Computed values

RPBE//r2SCAN+rVV10 predicts that the reaction O-GaEt2* + OH → O-GaEt(CH2CH2)* + H2O (hydrogen abstraction by a radical; following O-H* + GaEt3 → O-GaEt2* + C2H6; the grafted Ga is bonded to one O and one OH of the surface) on OH-terminated α-cristobalite SiO2(101) with 4.9 OH nm⁻² as single silanols (in-plane supercell area of 1.63 nm²) (remark: not checked against measurements; no saddle was found) has an overall energy barrier including desorption (largest rise from any state to a subsequent one) of 0.31 eV.